DFT results

[transition-state theory on r²SCAN+rVV10 (no better than guessing on published processes)] bare Ru(0001) versus chlorinated monoclinic HfO2(-111), with 2.3 terminal Cl and 6.9 bridging Cl per nm², initial uptake of tricarbonyl(trimethylenemethane)ruthenium with no inhibitor, precursor at 10 Pa (remark: this method missed its lab check on sticking probabilities; first steps on ideal surfaces, not a film's selectivity; this approach missed its lab check on selectivity; uptake on Ru(0001) may be too high): log10 relative uptake rate of Ru(0001) with respect to the chlorinated surface of HfO₂ at 150 °C = 20.4, log10 relative uptake rate of Ru(0001) with respect to the chlorinated surface of HfO₂ at 250 °C = 17.1, log10 relative uptake rate of Ru(0001) with respect to the chlorinated surface of HfO₂ at 350 °C = 14.8